Formula; System; Method; Result
intermediate in the aqueous oxidation of the Si-Ge bond of SiH2F-GeH3 (a cluster model of SiGe) by H2O2; "3 further explicit waters, etchant at 1 mol/L, multistep oxidation; at this point: adduct"; B3LYP-D4/C-PCM; "Si–Ge distance to the leaving group 2.411 Å; length of the new Si-O bond 1.918 Å; angle between the newly formed bond and the leaving-group bond 85 °"
second transition state in the aqueous oxidation of the Si-Ge bond of SiH-Ge at a corner of a ten-atom cage cut from silicon and capped with H, as on a (111) face, with Si elsewhere (a cluster model of SiGe) by H2O2; "3 further explicit waters, etchant at 1 mol/L, multistep oxidation; at this point: Ge-O forms, Si-Ge breaks, O-O breaks and H transfer"; B3LYP-D4/C-PCM; "Si–Ge distance to the leaving group 2.521 Å; imaginary frequency magnitude 521 cm⁻¹"